Calculated properties

Calculations on interstitial sulfur (S_{i}) in ordered Hg0.75Cd0.25Se in Pmn2_1, orthorhombic with the study of a defect (r2SCAN, against HSE06's band edges) yield a defect formation energy at mid-gap under the most favorable growth conditions of 0.66 eV and an interstitial E_f at EF = Eg/2 (elemental chemical potential) of 0.57 eV.
With r2SCAN+U, scaled to measurement, we obtain for CaGe2O5 in Pbam, orthorhombic a Mn²⁺ emission energy (r2SCAN+U) of 2.32 eV.
With r²SCAN, we obtain for the (111) surface of Pt2Rh5 in C2/m, monoclinic a specific surface energy of 2.41 J/m2.
Calculations on the (100) surface of Al2CaO4 in P2_1/c, monoclinic with the study of adsorption in HSE06+D4 (starting from r2SCAN's structures) yield an adsorption energy of fluorine from HSE06 with the D4 dispersion correction of -0.562 eV.